{"formula": "Cl interstitial defect in amorphous In₂O₃", "xc": "HSE06 (relaxed in HSE06)", "remark": "a learned potential made the glass; not checked against measurements; a lower hop is often missed; one hop doesn't show how mobile it is", "standard deviation over sites of the lowest single-hop barrier for Cl migration, charge -1 [eV]": 0.59}
{"formula": "single H at an O vacancy in amorphous In-Ga-Sn-Zn-O with atomic ratio In:Ga:Sn:Zn = 2:1:1:2", "xc": "HSE06 hybrid DFT", "remark": "a learned potential made the glass; not checked against measurements", "site-to-site variation (standard deviation) of the lowest single-step migration energy, H moving among metals at charge +1 [eV]": 0.60}
{"formula": "V_O-2H complex in a-InGaZnO with In:Ga:Zn = 1:1:4", "xc": "r2SCAN meta-GGA", "remark": "a learned potential made the glass; not checked against measurements", "std. dev. over sites of the min. single-hop barrier height, 2 H on metals → H on metal + OH, q = 0 [eV]": 0.29}
{"formula": "Cl on O's site in amorphous In-Ga-Zn oxide (In:Ga:Zn = 1:2:1)", "xc": "HSE06 (relaxed in HSE06)", "remark": "a learned potential made the glass; not checked against measurements; a lower hop is often missed; one hop doesn't show how mobile it is", "standard deviation over sites of the lowest single-hop barrier for Cl migration, charge +1 [eV]": 0.28}
{"formula": "interstitial O in a non-crystalline In-Ga-Zn mixed oxide (In:Ga:Zn = 4:2:3 by moles of metal)", "xc": "r2SCAN meta-GGA", "remark": "a learned potential made the glass; not checked against measurements; it may sooner change its charge at some sites; a lower hop is often missed; the sites that gave a value needn't be typical", "standard deviation over sites of the lowest single-hop barrier (charge -2, the spare oxide ion moves on) [eV]": 0.32}
{"formula": "interstitial H in amorphous In-Ge-O with an In/Ge atomic ratio of 5/1", "xc": "DD-PBE0", "remark": "a learned potential made the glass; not checked against measurements", "standard deviation among sites of the lowest single-hop oxygen-to-oxygen proton hopping barrier, charge state +1 [eV]": 0.31}
{"formula": "interstitial H in amorphous In-Al-O with an In/Al atomic ratio of 2/1", "xc": "HSE06 (relaxed in HSE06)", "remark": "a learned potential made the glass; not checked against measurements; in r2SCAN it would probably ionise first at some sites", "site-to-site variation (standard deviation) of the lowest single-step migration energy, H moving among metals at charge -1 [eV]": 0.35}